Calculated properties

| formula | space group | case | method | remark | result |
|---|---|---|---|---|---|
| AlGa2B2As5 | P1 | - | rSCAN | doubtful: it includes the strain energy of another functional's geometry | energy measured from that of the Cm ordering with an unlike-pair fraction of 42% -2.736 meV per atom |
| Rb2TeO2F4 | I4/m | -1.5% uniaxial strain along [100] | GW (G0W0 from r²SCAN) | - | absorption edge at α = 10 μm⁻¹ 8.419 eV; spectral reflectance at 589 nm 3.168 %; n(589 nm) 1.433; imaginary refractive index (589 nm) 0.000; n(193 nm) 1.513; imaginary refractive index (193 nm) 0.000 |